## Bi2AcK3S6 (C2/m)
r2SCAN + SOC results
r2SCAN Eg w/ SOC: 2.06 eV

## C13H12N4O (P21)
r2SCAN+rVV10 results
number of electrons in occupied 2p states per C atom: 2.7
band center ε_2p − E_VBM of occupied C states: -5.02 eV
number of electrons in occupied 1s states per H atom: 0.7
band center ε_1s − E_VBM of occupied H states: -5.75 eV
number of electrons in occupied 2p states per O atom: 4.3
band center ε_2p − E_VBM of occupied O states: -6.26 eV

## LaAuO (P4/nmm)
HSE06 hybrid DFT results
theoretical band-gap energy: 0.38 eV

## La8Zn2Al (C2/m)
r2SCAN meta-GGA results
L* value: 86
color coordinate a*: -1
CIELAB b*: 2
chroma C*: 2

## RhTb7Br12 (R-3)
r2SCAN+rVV10 results
conduction-band density-of-states effective mass: 6.2 m_0
effective DOS Nc (T = 300 K): 3.9e+20 cm^-3
energy of the next conduction band above the lowest one: 0.15 eV
hole mass: 1.7 m_0
density of states effective mass of holes: 5.4 m_0
effective density of states for holes at T = 300 K: 3.1e+20 cm^-3

## PuCs2Cl4F2 (C2/m)
r2SCAN+rVV10 results
electron effective mass along [010]: 18 m_0

## ScAgBaTe2Se (Cmcm)
r2SCAN+rVV10 results
⟨V_Bader⟩(Ag): 20.6 Å3
⟨V_Bader⟩(Ba): 27.2 Å3
⟨V_Bader⟩(Sc): 12.1 Å3
⟨V_Bader⟩(Te): 40.1 Å3
⟨V_Bader⟩(Se): 30.4 Å3

## Nb3V (Cmcm)
r2SCAN meta-GGA results
average spin moment per V atom including induced moments: 1.72 μ_B

## MnLa2N3 (Immm)
r2SCAN meta-GGA results
number of electrons in occupied 2p states per N atom: 4.0
band center ε_2p − E_VBM of occupied N states: -2.06 eV

## Na2Mo2O11Se2 (C2/c)
r2SCAN meta-GGA results
volume: 13.5 Å³/atom

## Pd4Sb (I4/m)
r2SCAN meta-GGA results
electronic DOS at the Fermi energy: 0.46 per eV per atom

## ZrTa2Ru2 (Cmcm)
r2SCAN meta-GGA results
reflectivity at 450 nm: 57 %
reflectivity at 550 nm: 56 %
reflectivity at 633 nm: 55 %
reflectivity at 650 nm: 54 %

## MnBe4Se5 (I-4)
r2SCAN meta-GGA results
ΘCW: -14 K

## In3YS6 (P21/m)
r2SCAN meta-GGA results
elastic constant C11: 125 GPa
elastic constant C12: 56.6 GPa
elastic constant C13: 51.8 GPa
elastic constant C22: 136 GPa
elastic constant C23: 37.1 GPa
elastic constant C33: 98.8 GPa

## Ba3PdAg3 (C2/m)
r2SCAN meta-GGA results
mean atoms-in-molecules (AIM) charge on Ba: 1.18 e
mean atoms-in-molecules (AIM) charge on Pd: -0.97 e
mean atoms-in-molecules (AIM) charge on Ag: -0.86 e

## W3Eu2O12 (C2/c), Mössbauer hyperfine parameters of 151Eu
r2SCAN meta-GGA results
Eu IS vs. EuF3: 1.5 mm/s

## Ca6SeS5 (C2/m)
r2SCAN meta-GGA results
principal component of the electric field gradient at the selenium site: -0.118 ×10²¹ V/m²
quadrupole asymmetry parameter for selenium: 0.15

## Pb3(BO3)2 (C2/m)
r2SCAN+rVV10 results
conduction-band effective mass at 13° from the a axis: 0.46 m_0
electron effective mass along [010]: 0.55 m_0
electron effective mass at 13° from the normal to the ab plane: 0.94 m_0

## NaPbBiO3 (P21/m)
r2SCAN+rVV10 results
electron effective mass along [010]: 0.41 m_0
conduction-band effective mass at 7° from the a axis: 1.1 m_0
electron effective mass at 7° from the normal to the ab plane: 2.6 m_0

## CePtSi (I41md)
r2SCAN meta-GGA results
DOS at EF with SOC: 1.14 per eV per atom

## AlCoFe6 (P4/mmm)
r2SCAN meta-GGA results
ε″ (interband, 3 eV): 14
ε″ (interband, 5 eV): 5.6

## Zn3Rh2Y (P6/mmm)
r2SCAN meta-GGA results
remark: metallic, and in good metals electrons carry most of the heat
electronic contribution to the thermal conductivity at 300 K (Wiedemann–Franz law): 45 W/m·K
B/G: 2.73
longitudinal sound velocity vL: 4.87 km/s
shear wave velocity: 2.42 km/s
average sound velocity: 2.71 km/s
θ_Debye: 317 K
minimum lattice thermal conductivity: 0.83 W/m·K

## CaAg2Na2Cl6 (C2/m)
r2SCAN+rVV10 results
principal component of the electric field gradient at the calcium site: -0.85 ×10²¹ V/m²
quadrupole asymmetry parameter for calcium: 0.79
size of the Ca NMR quadrupolar coupling CQ: 0.842 MHz
highest nuclear quadrupole resonance frequency of calcium: 0.168 MHz

## Mg2BaN2 (P-3m1)
r2SCAN + SOC results
hole-band spin splitting: 0.00 meV
valence-band linear Rashba/Dresselhaus spin-splitting coefficient: 0.00 eV Å
spin-orbit-induced spin splitting in the conduction band: 0.00 meV
spin-splitting coefficient αCB: 0.00 eV Å

## Pd2Ca2Sr (C2/c)
r2SCAN meta-GGA results
number of electrons in occupied 4d states per Pd atom: 9.7
occupied Pd 4d band center relative to the Fermi level: -2.77 eV

## Ga4PtSc (Cmcm)
r2SCAN meta-GGA results
reflectivity at 450 nm: 61 %
reflectivity at 550 nm: 60 %
reflectivity at 633 nm: 61 %
reflectivity at 650 nm: 60 %

## Y5ScIn6 (Immm)
r2SCAN meta-GGA results
spectral width of the indefinite-permittivity range: 0.00 eV
mean imaginary dielectric constant ε₂ due to interband transitions at wavelengths of 800 to 2500 nm: 32

## NiFeP2O8 (P21/m)
r2SCAN+U results
theoretical band-gap energy: 0.30 eV

## PtLaAs (P63/mmc)
r2SCAN meta-GGA results
principal component of the electric field gradient at the lanthanum site: -1.30 ×10²¹ V/m²
quadrupole asymmetry parameter for lanthanum: 0.00
size of the La NMR quadrupolar coupling CQ: 6.46 MHz
highest nuclear quadrupole resonance frequency of lanthanum: 1.38 MHz
principal component of the electric field gradient at the arsenic site: -12.7 ×10²¹ V/m²
quadrupole asymmetry parameter for arsenic: 0.00

## WMoRh2 (Pmm2)
r2SCAN meta-GGA results
W-5d N(EF) per eV per W atom: 0.73
Mo-4d N(EF) per eV per Mo atom: 0.87
Rh-4d N(EF) per eV per Rh atom: 0.45

## LiTeI4 (Cccm)
r2SCAN+rVV10 results
⟨V_Bader⟩(Li): 4.2 Å3
⟨V_Bader⟩(Te): 26.1 Å3
⟨V_Bader⟩(I): 46.9 Å3

## ZnAgLaCa (F-43m)
r2SCAN meta-GGA results
Ca-3d N(EF) per eV per Ca atom: 0.36
La-5d N(EF) per eV per La atom: 1.16
La-4f N(EF) per eV per La atom: 0.12
Ag-4d N(EF) per eV per Ag atom: 0.053
Zn-3d N(EF) per eV per Zn atom: 0.007